Calculated properties

Cs3CuZn2F9 (space group C2/m)
functional: r²SCAN+U
V/N: 15.8 Å³ per atom

Bi5O7I (space group C2/m)
functional: r²SCAN+rVV10
effective electron mass in the b direction: 0.86 m_e
electron m* at 9° relative to the c axis: 1.1 m_e
m_n* at 9° to the bc-plane normal: 1.5 m_e

TiNbVSn (space group F-43m)
functional: DFT-r2SCAN
DOS at E_F: 0.076 per eV per atom

GaZr2(PO4)3 (space group R-3c)
functional: DFT-r2SCAN
modulus of hydrostatic compression: 121 GPa

Li3BiO(OH)4·2H2O (space group P-1)
functional: r²SCAN+rVV10
V/N: 8.0 Å³ per atom

RbHg2RuBr8 (space group P-1)
functional: r²SCAN+rVV10
absolute difference between majority- and minority-spin VBM energies: 0.26 eV
width of the fully spin-polarized energy window above the CBM: 0.91 eV

CaLaCuS3 (space group Pnma)
functional: DFT-HSE06
theoretical minimum direct band gap: 1.93 eV
theoretical band gap including spin-orbit coupling: 1.93 eV

Rb2NaSnOF5 (space group I4mm)
functional: DFT-r2SCAN
energy separation between the two highest valence bands: 0.00 eV

Sc6P5 (space group C2/m)
functional: DFT-r2SCAN
ρλ along the worst axis: 37.5 ×10⁻¹⁶ Ω m²

Ca2NiPd3Ga4 (space group P-4m2)
functional: DFT-r2SCAN
ρλ along the worst axis: 20.0 ×10⁻¹⁶ Ω m²
spin polarization P of the electric current: 11 %

HfZr4Ag (space group P4/mmm)
functional: DFT-r2SCAN
electric field gradient V_zz at Hf: 5.26 ×10²¹ V/m²
quadrupole asymmetry parameter for hafnium: 0.00
Hf quadrupolar coupling constant C_Q (absolute value): 429 MHz
highest Hf NQR frequency: 91.8 MHz
electric field gradient V_zz at Ag: -5.10 ×10²¹ V/m²
quadrupole asymmetry parameter for silver: 0.00

Pt2CuB (space group Cmcm)
functional: DFT-r2SCAN
imaginary dielectric function ε_2 (interband only) at 0.5 eV: 53
imaginary dielectric function ε_2 (interband only) at 0.75 eV: 40
imaginary dielectric function ε_2 (interband only) at 1 eV: 35
imaginary dielectric function ε_2 (interband only) at 1.25 eV: 26
imaginary dielectric function ε_2 (interband only) at 1.5 eV: 18
imaginary dielectric function ε_2 (interband only) at 2 eV: 27

C22H32N6O6 (space group P-1)
functional: r²SCAN+rVV10
V/N: 8.2 Å³ per atom

CoAl2S4 (space group Fd-3m)
functional: DFT-HSE06
theoretical minimum direct band gap: 2.65 eV

Sc2MgAg2Au2In (space group P-4m2)
functional: DFT-r2SCAN
ρλ along the worst axis: 13.9 ×10⁻¹⁶ Ω m²

Pt7InGe2 (space group I4/mmm)
functional: DFT-r2SCAN
imaginary dielectric function ε_2 (interband only) at 3 eV: 12
imaginary dielectric function ε_2 (interband only) at 5 eV: 6.7

Ca2MgAu2 (space group P4/mbm)
functional: DFT-r2SCAN
imaginary dielectric function ε_2 (interband only) at 0.5 eV: 59
imaginary dielectric function ε_2 (interband only) at 0.75 eV: 32
imaginary dielectric function ε_2 (interband only) at 1 eV: 23
imaginary dielectric function ε_2 (interband only) at 1.25 eV: 25
imaginary dielectric function ε_2 (interband only) at 1.5 eV: 23
imaginary dielectric function ε_2 (interband only) at 2 eV: 9.5

Y2MnRh3 (space group R-3m)
functional: DFT-r2SCAN
ΔH_f: -0.73 eV/atom

Sc4N (space group C2/c)
functional: DFT-r2SCAN
ΔH_f: -0.78 eV/atom

LaTi2Ir2 (space group I4/mmm)
functional: DFT-r2SCAN
ΔH_f: -0.88 eV/atom

MgCu5Zn2 (space group P4/mmm)
functional: DFT-r2SCAN
partial DOS of Cu 3d states at E_F per eV and Cu atom: 0.084
partial DOS of Zn 3d states at E_F per eV and Zn atom: 0.007

Ca2Pt3Sn5 (space group Cmc21)
functional: DFT-r2SCAN
ΔH_f: -0.77 eV/atom

ordered Hf0.5Zr0.5Pt2Al (space group P-6m2)
functional: DFT-r2SCAN
incompressibility: 196 GPa

CsTcF6 (space group R-3m)
functional: DFT-r2SCAN
first-neighbor distance r(Tc–F): 1.88 Å
first-neighbor distance r(Cs–F): 3.11 Å